Simulation summary

According to r²SCAN+rVV10, W(110)-(2×1)-O (0.5 ML, threefold hollow sites) after adsorption of 14.2 Cl atoms/nm² (1.13 nm² cell) (remark: a rebuilt layer, which a real surface needn't reach; from a provisional projection) has a mean ICOHP for Cl-W pairs where the added Cl binds to 1 W of -5.18 eV and an average covalent bond order ICOBI between Cl and W for newly added Cl bonded to 1 W of 0.93.